DFT results

Formula, Symmetry, Case, Method, Remark, ΔH_f [eV per atom], experimental value
rhombohedral Al7PAs5Sb, R3m, -, TPSS, doubtful: it includes the strain energy of another functional's geometry, -0.43, -
orthorhombic ordered Sn0.5Si0.25Ge0.25O2, Pmmm, -, PBEsol, -, -1.88, -
orthorhombic ordered Sn0.25Ge0.25Si0.5O2, Immm, -, MACE-MPA-0 (machine-learned potential), -, -2.20, -
cubic Ti4Pd7Ge6, Im-3m, -, PBEsol, -, -0.58, -
NbTa5, Cmmm, -, PET-OMAD-S (machine-learned potential), -, 0.00, -
tetragonal TiTaRu2, P4/mmm, -, PBE, -, -0.56, -
rhombohedral YInN2, R-3m, -, PBEsol, -, -0.88, -
orthorhombic aluminum tantalate (AlTaO4), Cmc21, -, LDA, doubtful: it includes the strain energy of another functional's geometry, -3.03, -
rhombohedral InGa5P6, R3, -, PBEsol, -, -0.35, -
KNb2VO7, Pmc21, -, PBE+U, -, -2.79, -
NiPdRh4S8, F-43m, -, r²SCAN, doubtful: it includes the strain energy of another functional's geometry, -0.56, -
MgPbZr2S6, Pmm2, -, PBEsol, -, -1.14, -
monoclinic ZnSnO2, P21/m, -, LDA, -, -1.34, -
Hf3Pt2Si3, Cmcm, -, PW91, doubtful: it includes the strain energy of another functional's geometry, -0.96, -
monoclinic ordered Si0.5Ge0.125Sn0.375, P2, -, PBEsol, -, 0.12, -
trigonal InGa5As6, P3m1, -, MACE-MPA-0+D3(BJ) (machine-learned potential), -, -0.28, -
TiGe2TaO6, P4/mmm, -, PBEsol, -, -1.99, -
orthorhombic Mg6AgSb, Amm2, -, LDA, doubtful: it includes the strain energy of another functional's geometry, -0.10, -
orthorhombic SnWO5, Pmc21, -, PBEsol, -, -1.85, -
tetragonal Cr2HfCN2, I4/mmm, -, SCAN, not the ground state; doubtful: it includes the strain energy of another functional's geometry, -0.91, -
orthorhombic WGe, Pmma, -, SevenNet-l3i5 (machine-learned potential), -, 0.29, -
Na3TiF8, Cmcm, -, PBE, -, -2.80, -
Li4Cr3NiO8, C2/m, -, PBE+U, -, -2.19, -
cubic BTO, Pm-3m, starting symmetry: Pmmm, AM05, doubtful: it includes the strain energy of another functional's geometry, -3.09, BaTiO3 (P4mm): formation enthalpy = -1659.8 kJ/mol (298 K)